A surface Ta atom (bonded to 5 N, and to C of the adsorbate; 0.6 Å below the adsorbate-free surface's top heavy atom; one of 2 alike) beside reacted CF (split into C (on N and Ta) and F (on Ta)) on uncovered, distorted (100) face of TaN in its cubic phase (coverage 0.65 per nm²) was studied in r2SCAN+rVV10 (remark: the thin slab distorts; the surface is metastable, as it has a lower form; other products may be lower), where its min. Ta-N bond distance equals 2.05 Å, its longest Ta–N bond equals 2.30 Å and its surface–adsorbate Ta–C bond length equals 2.35 Å.